With DFT-PBEsol, we obtain for Se substituting for Te (4-fold site) in Tl2Te3 (space group C2/m) (1 in 18) a lattice constant a of 10.29 Å, a length of lattice vector b of 8.095 Å, a cell length c of 4.238 Å, a ⟨d⟩ from the doped site to its 4 NNs of 2.887 Å and a ΔV/V (per-atom volumes) of -1.112 %.
With DFT-PBEsol, we obtain for ZrTi5 (space group P-62m) a volume of 18 Å^3/atom.
Calculations on Ba2AlGa3Se8 (space group Pm) with DFT-r2SCAN yield an avg. distance from Ga to its 4 NNs of 2.425 Å and an avg. distance from Al to its 4 NNs of 2.405 Å.
Calculations on neutral Ga_B in LaRu₂Ga₂B (space group P4/mmm, no. 123) (24-atom cell) with MS-B86bl yield a mean density of states in a window of roughly ±0.4 eV centred on E_F of 0.317 states/eV per atom.
With DFT-HSE06, we obtain for Nb₂CN(110) surface (space group Cmc2₁, no. 36) (4.1 Å film) a work function Φ of 2.7 eV.
With DFT-r2SCAN, we obtain for YSc2Hf3C6 (space group C2/m) an avg. distance from C to its 6 NNs of 2.364 Å.
With EV93, we obtain for CaAg2GeS4 (space group I222) a strong-absorption edge at α = 10 × 10⁴ cm⁻¹ of 2.939 eV, an optical reflectivity at a wavelength of 589 nm of 21.82 %, an index of refraction n for 589 nm light of 2.753, an Im(ñ) at 589 nm of 0.021, an index of refraction n for 193 nm light of 2.142 and an Im(ñ) at 193 nm of 1.673.
With DFT-PBEsol, we obtain for a neutral Nb-on-Rh antisite in Nb2RhAu2 (space group Immm) (35-atom cell) a mean density of states in a window of roughly ±0.4 eV centred on E_F of 0.800 states/eV per atom.
Calculations on Ta_Mn in L10 MnAl (1 in 16) with DFT-r2SCAN yield a mean density of states in a window of roughly ±0.4 eV centred on E_F of 0.529 states/eV per atom, a spin polarization near E_F of -32.52 % and a largest local spin magnetic moment μ_spin of 3.083 Bohr magnetons.
Calculations on Sc_Ta (4-fold site) in Ta₃Si (space group P1, no. 1) (1 in 24) with PET-OMat-S (machine-learned potential) yield a substitution energy E_sub of 0.2 eV.
Calculations on AgCd₂AlS₄(100) surface (space group I4̄2m, no. 121) (11.5 Å film) with DFT-HSE06 yield an E_vac − E_CBM of 4.7 eV.
With MACE-MPA-0 (machine-learned potential), we obtain for ZrSc3Co8Al4 (space group Pm-3m) a ΔH_f of -0.4 eV atom⁻¹.
Calculations on Sc₂CuAl (space group P4/mmm, no. 123) with SevenNet-l3i5 (machine-learned potential) yield a modulus of rigidity (Hill average) of 29.15 GPa, a Hill-averaged Young's modulus of 78.67 GPa, a second-order elastic constant C11 of 122.9 GPa, a second-order elastic constant C12 of 68.90 GPa, a second-order elastic constant C13 of 77.62 GPa and a second-order elastic constant C33 of 94.55 GPa.
With r²SCAN+rVV10, we obtain for neutral Va_Zr in Zr₂RuGe₂ (space group P4/mbm, no. 127) (30-atom cell, from the pure elements) an E_form of 3.5 eV.
With DFT (LDA), we obtain for a sheet of ZrSnS4 (space group C2/m) (2 layers) a valence band maximum below the vacuum level of 6.8 eV.
With mBEEF, we obtain for Ti₂MoGe₂Si₄ (space group C222, no. 21) a mean density of states in a window of roughly ±0.2 eV centred on E_F of 0.292 states/eV per atom.
Calculations on Si_Ge (5-fold site) in CaPdPtGe₂ (space group Cmme, no. 67) (1 in 12) with MACE-MPA-0 (machine-learned potential) yield a substitution energy E_sub of -0.3 eV.
With r²SCAN+SOC, we obtain for Hf substituting for Ta in TaIrCoAl (space group P4mm) (1 in 8) a mean density of states in a window of roughly ±0.4 eV centred on E_F of 0.596 states/eV per atom.
With PET-OMat-S (machine-learned potential), we obtain for HgBiAs (space group P3m1) (remark: doubtful: it relaxed to a cell whose proportions differ from the given one's by over 8%; without LO-TO splitting) a highest-frequency Γ mode without LO–TO splitting of 157 cm-1.
Calculations on the (100) surface of CoAlGe (space group P4/nmm) (11.7 Å film) with rVV10+SOC (remark: doubtful: it includes the strain energy of another functional's geometry) yield an E_surf of 1.4 J/m^2.
With DFT-PBEsol, we obtain for Hf_Sc in ScRh₂Pt (space group P4/mmm, no. 123) (1 in 8) a mean density of states in a window of roughly ±0.4 eV centred on E_F of 0.856 states/eV per atom.
With DFT-r2SCAN, we obtain for neutral Va_Hf in Hf₃CrAl₃Ge₂ (space group P31m, no. 157) (27-atom cell) a mean density of states in a window of roughly ±0.4 eV centred on E_F of 0.403 states/eV per atom, a spin polarization near E_F of -29.27 %, a net spin magnetization integrated over the cell of 4.344 Bohr magnetons and a largest local spin magnetic moment μ_spin of 2.649 Bohr magnetons.
Calculations on MoPd₂(100) surface (space group Cmcm, no. 63) (8.2 Å film) with SOGGA (remark: doubtful: it includes the strain energy of another functional's geometry) yield an E_surf of 2.7 J/m^2.
Calculations on Sr₃PdCu(100) surface (space group P2₁/m, no. 11) (14.1 Å film) with N12 yield a computed energy band gap of 0.0 eV.
With DFT-HSE06, we obtain for Al_Sc (site 1 of 2) in Y₃ScO₆ (space group R3̄, no. 148) (1 in 4) a computed maximum gap around the Fermi energy of 6.195 eV and a computed HOMO-LUMO energy gap ΔE_HL of 6.195 eV.
With SevenNet-l3i5 (machine-learned potential), we obtain for SrCaSnO₄ (space group Cmcm, no. 63) a volume of 15 Å^3/atom.
Calculations on Nb₄VRu (space group Cmmm, no. 65) with OFR2 (remark: doubtful: it includes the strain energy of another functional's geometry) yield a ΔH_f of -0.1 eV atom⁻¹.
Calculations on Sc₂TiNbGe₂ (space group P4̄m2, no. 115) with DFT-PBEsol yield a ΔH_f of -0.7 eV atom⁻¹.
With r²SCAN+rVV10, we obtain for Ni_Al in Pt₂CuAl (space group P4/mmm, no. 123) (1 in 8) a substitution energy E_sub of 2.5 eV.
With r²SCAN+D3(BJ), we obtain for the (001) surface of HfS2 (space group Fd-3m) (5.1 Å film) an E_vac − E_CBM of 4.4 eV.
With DFT-HSE06, we obtain for HfTi₂SiO₈ (space group Cmm2, no. 35) a volume of 10 Å^3/atom.
Calculations on Y3MnAlPS6 (space group P1) (far pair) with evGW0@r²SCAN (remark: not the ground state) yield a computed maximum gap around the Fermi energy of 1.012 eV and a computed HOMO-LUMO energy gap ΔE_HL of 1.012 eV.